First-principles data

bare TiN(100) slab, reaction [C6H5O]* + Ru(tmm)(CO)3 → [C6H5O]Ru(tmm)(CO)2* + CO (Ru(tmm)(CO)3 = tricarbonyl(trimethylenemethane)ruthenium) at a full inhibitor layer of phenol (bound by phenol → C6H5O* + ½ H2; 5.6 per nm²), 1.78 nm² of surface per supercell; r²SCAN+rVV10 (remark: not checked against measurements; from a constrained structure, not a true saddle; other bonds change too); saddle-point energy relative to the isolated reactants 11.32 eV; ΔE‡ (from the adsorbed state) 11.73 eV
amorphous SiO$_2$ with 4.1 OH/nm², reaction O-[C6H15Si]* + Ru(EtCp)2 → O-Ru(EtCp)* + [C6H15Si]EtCp (Ru(EtCp)2 = bis(ethylcyclopentadienyl)ruthenium) at a full inhibitor layer of (tert-butyl)(dimethylamino)dimethylsilane (bound by SiMe2(tBu)(NMe2) + H* → SiC6H15* + C2H7N; 2.1 per nm²), less one molecule per cell,, 1.45 nm² of surface per supercell; ωB97M-V//r²SCAN+rVV10 (remark: not checked against measurements; from a constrained structure, not a true saddle; one patch of a glass that a learned potential made; the slab has a lower form); saddle-point energy relative to the isolated reactants 4.13 eV; ΔE‡ (from the adsorbed state) 5.19 eV
bare amorphous HfO2, reaction [C6H5N]H* + Hf(NMe2)4 → [C6H5N]Hf(NMe2)3* + HNMe2 (Hf(NMe2)4 = tetrakis(dimethylamido)hafnium) at a full inhibitor layer of aniline (bound by aniline → C6H6N* + H*; 1.7 per nm²), less one molecule per cell,, 1.19 nm² cell; HSE06-D3(BJ)//r²SCAN+rVV10 (remark: not checked against measurements; one patch of a glass that a learned potential made; the reference layer relaxed to a lower form); saddle-point energy relative to the isolated reactants -1.95 eV; ΔE‡ (from the adsorbed state) 1.38 eV; ΔE$_{rxn}$ (separated reactants → adsorbed products) -2.78 eV; ΔE$_r$ for non-interacting reactants going to non-interacting products -2.17 eV
clean ruthenium (0001) surface, reaction [C4H9S]* + Ru(acac)2(CO)2 → [C4H9S]Ru(acac)2(CO)* + CO (Ru(acac)2(CO)2 = bis(acetylacetonato)dicarbonylruthenium) at a full inhibitor layer of butanethiol (bound by BuSH → C4H9S* + ½ H2; 5.7 per nm²), less one molecule per cell,, 1.57 nm² of surface per supercell; rev-vdW-DF2//r²SCAN+rVV10 (remark: not checked against measurements; from a constrained structure, not a true saddle); saddle-point energy relative to the isolated reactants 4.46 eV; ΔE‡ (from the adsorbed state) 5.14 eV
clean platinum (111) surface, reaction [C5H4N]* + Hf(NMe2)4 → NMe2* + [C5H4N]Hf(NMe2)3* (Hf(NMe2)4 = tetrakis(dimethylamido)hafnium) at a full inhibitor layer of pyridine (bound by pyridine → C5H4N* + ½ H2; 4.2 per nm²), 1.67 nm² of surface per supercell; r²SCAN+rVV10 (remark: not checked against measurements; from a constrained structure, not a true saddle); saddle-point energy relative to the isolated reactants 2.43 eV; ΔE‡ (from the adsorbed state) 3.14 eV
amorphous Al$_2$O$_3$ with 7.2 OH/nm², reaction Mo(CO)6 → Mo(CO)5* + CO at a full inhibitor layer of octylphosphonic acid (bound by OctPO3H2 → OctPO3H2*; 4.5 per nm²), 1.11 nm² of surface per supercell; ωB97M-V//r²SCAN+rVV10 (remark: not checked against measurements; a structure isn't fully relaxed; from a constrained structure, not a true saddle; one patch of a glass that a learned potential made; the reference layer relaxed to a lower form; the slab has a lower form); saddle-point energy relative to the isolated reactants 6.05 eV; ΔE‡ (from the adsorbed state) 6.63 eV
bare TiC(100), reaction [C4H9S]* + Ru(tmm)(CO)3 → [C4H9S]Ru(tmm)(CO)2* + CO (Ru(tmm)(CO)3 = tricarbonyl(trimethylenemethane)ruthenium) at a full inhibitor layer of butanethiol (bound by BuSH → C4H9S* + H*; 2.5 per nm²), 1.21 nm² cell; r²SCAN+rVV10 (remark: not checked against measurements; a spectator ligand has slipped on or left its metal; from a constrained structure, not a true saddle); saddle-point energy relative to the isolated reactants 1.17 eV; ΔE‡ (from the adsorbed state) 1.80 eV
clean copper (111) surface, reaction [C4H9S]* + Si(NCO)4 → NCO* + [C4H9S]Si(NCO)3 at a full inhibitor layer of butanethiol (bound by BuSH → C4H9S* + ½ H2; 6.1 per nm²), less one molecule per cell,, 1.48 nm² of surface per supercell; rev-vdW-DF2//r²SCAN+rVV10 (remark: not checked against measurements); saddle-point energy relative to the isolated reactants 1.64 eV; ΔE‡ (from the adsorbed state) 2.24 eV; ΔE$_{rxn}$ (separated reactants → adsorbed products) 0.27 eV; ΔE$_r$ for non-interacting reactants going to non-interacting products 0.95 eV
clean tungsten (110) surface, reaction MoCl5 → MoCl4* + Cl* at a full inhibitor layer of pinacolborane (bound by HBpin → BC6H12O2* + ½ H2; 2.7 per nm²), less one molecule per cell,, 1.48 nm² of surface per supercell; optB88-vdW//r²SCAN+rVV10 (remark: not checked against measurements; from a constrained structure, not a true saddle); saddle-point energy relative to the isolated reactants -5.51 eV; ΔE‡ (from the adsorbed state) 0.60 eV; inhibitor-induced shift in transition-state energy (inhibited minus uninhibited surface, each at its best site) 0.48 eV
Si$_{0.5}$Ge$_{0.5}$(100) whose mixed Si-Ge dimers bear OH on Si and H on Ge, on alternating sides of the row, reaction MoO2Cl2 → MoOCl2(H)* + O* (in which the surface's Si-Ge bond parts, with what it took from the surface in brackets, with further changes of bonds), 1.22 nm² of surface per supercell; r²SCAN+rVV10 (remark: this method missed its lab check on barriers; one random arrangement of the alloy); saddle-point energy relative to the isolated reactants 0.03 eV
amorphous MoO3 with 4.1 OH per nm² (a model of molybdenum's native oxide), reaction O-[C6H11]* + Hf(NMe2)4 → O-Hf(NMe2)3* + [C6H11]NMe2 (Hf(NMe2)4 = tetrakis(dimethylamido)hafnium) at a full inhibitor layer of 3-hexyne (bound by hexyne + H* → C6H11*; 2.7 per nm²), less one molecule per cell,, 1.46 nm² cell; rev-vdW-DF2//r²SCAN+rVV10 (remark: not checked against measurements; from a constrained structure, not a true saddle; its electronic state is in doubt; one patch of a glass that a learned potential made); saddle-point energy relative to the isolated reactants 0.46 eV; ΔE‡ (from the adsorbed state) 1.40 eV
Si(100)-(2×1), with one NH2 and one H on each dimer, and every NH2 on the same side of the row, reaction Si-H* + MoCl5 → Si-Cl* + MoHCl4 at a full inhibitor layer of butanethiol (bound by BuSH + NH2* → C4H9S* + NH3; 3.4 per nm²), less one molecule per cell,, 1.18 nm² cell; rev-vdW-DF2//r²SCAN+rVV10 (remark: not checked against measurements; an electron may have moved between the precursor and the surface); saddle-point energy relative to the isolated reactants -0.18 eV; ΔE‡ (from the adsorbed state) 0.94 eV; inhibitor-induced shift in transition-state energy (inhibited minus uninhibited surface, each at its best site) 0.36 eV
amorphous Si$_3$N$_4$ film surface with NH$_2$ and NH site densities of 4.3 and 4.3 nm⁻², respectively, reaction N-H* + Hf(NMe2)4 → N-Hf(NMe2)3* + HNMe2 (Hf(NMe2)4 = tetrakis(dimethylamido)hafnium) at a full inhibitor layer of octylphosphonic acid (bound by OctPO3H2 + NH2* → PC8H18O3* + NH3; 4.3 per nm²), 1.16 nm² of surface per supercell; optB88-vdW//r²SCAN+rVV10 (remark: not checked against measurements; from a constrained structure, not a true saddle; its edge-sharing tetrahedra may be unusually reactive; one patch of a glass that a learned potential made; other bonds change too; the slab has a lower form); saddle-point energy relative to the isolated reactants 11.98 eV; ΔE‡ (from the adsorbed state) 12.84 eV; inhibitor-induced shift in transition-state energy (inhibited minus uninhibited surface, each at its best site) 12.92 eV
clean rhodium (111) surface, reaction MoCl5 → MoCl4* + Cl* at a full inhibitor layer of (dimethylamino)trimethylsilane (bound by SiMe3(NMe2) → SiC5H14N* + ½ H2; 2.0 per nm²), 0.99 nm² of surface per supercell; r²SCAN+rVV10 (remark: not checked against measurements; an unconfirmed saddle; r2SCAN+rVV10's magnetism here may be an artefact; the inhibitors move aside, over an unknown barrier); saddle-point energy relative to the isolated reactants -3.72 eV; ΔE‡ (from the adsorbed state) 0.29 eV; inhibitor-induced shift in transition-state energy (inhibited minus uninhibited surface, each at its best site) 1.21 eV
amorphous WO3 with 4.1 OH per nm² (a model of tungsten's native oxide), reaction [C2H3O2]* + MoCl5 → Cl* + [C2H3O2]MoCl4 at a full inhibitor layer of acetic acid (bound by AcOH + OH* → C2H3O2* + H2O; 3.4 per nm²), 1.46 nm² cell; HSE06-D3(BJ)//r²SCAN+rVV10 (remark: not checked against measurements; from a constrained structure, not a true saddle; one patch of a glass that a learned potential made); saddle-point energy relative to the isolated reactants 0.68 eV; ΔE‡ (from the adsorbed state) 1.99 eV
bare Mo(110), reaction [C6H5N]H* + Mo(MeCp)(CO)2(NO) → [C6H5N]Mo(CO)2(NO)* + MeCpH (Mo(MeCp)(CO)2(NO) = dicarbonyl(methylcyclopentadienyl)(nitrosyl)molybdenum) at a full inhibitor layer of aniline (bound by aniline → C6H6N* + ½ H2; 2.6 per nm²), 1.54 nm² cell; r²SCAN+rVV10 (remark: not checked against measurements; from a constrained structure, not a true saddle; the true top may be higher); saddle-point energy relative to the isolated reactants 2.20 eV; ΔE‡ (from the adsorbed state) 2.95 eV
clean cobalt (0001) surface, reaction C4H9S* + H2 → BuSH + H* at a full inhibitor layer of butanethiol (bound by BuSH → C4H9S* + ½ H2; 6.1 per nm²), 1.47 nm² of surface per supercell; r²SCAN+rVV10 (remark: this method missed its lab check on layers' densities and losses; a higher saddle may lie on the way; a lower path may exist; the saddle may be that of another motion); saddle-point energy relative to the isolated reactants 1.05 eV; highest energy barrier from a minimum lying on the path itself 0.89 eV
bare NiAl(110) slab, reaction [C4H9S]* + Ru(EtCp)2 → EtCp* + [C4H9S]Ru(EtCp) (Ru(EtCp)2 = bis(ethylcyclopentadienyl)ruthenium) at a full inhibitor layer of butanethiol (bound by BuSH → C4H9S* + ½ H2; 6.5 per nm²), 0.92 nm² of surface per supercell; optB88-vdW//r²SCAN+rVV10 (remark: not checked against measurements; a surface atom is drawn up, over an unknown barrier; an inhibitor lifts off the surface, over an unknown barrier; from a constrained structure, not a true saddle); saddle-point energy relative to the isolated reactants 3.48 eV
bare NiSi(010), in the setting Pnma, whose b is the shortest axis, reaction [C6H5N]H* + Hf(NMe2)4 → [C6H5N]Hf(NMe2)3* + HNMe2 (Hf(NMe2)4 = tetrakis(dimethylamido)hafnium) at a full inhibitor layer of aniline (bound by aniline → C6H6N* + H*; 2.7 per nm²), 1.13 nm² cell; r²SCAN+rVV10 (remark: not checked against measurements; an unconfirmed saddle; other bonds change too; the slab has a lower form); saddle-point energy relative to the isolated reactants 0.28 eV; ΔE‡ (from the adsorbed state) 1.34 eV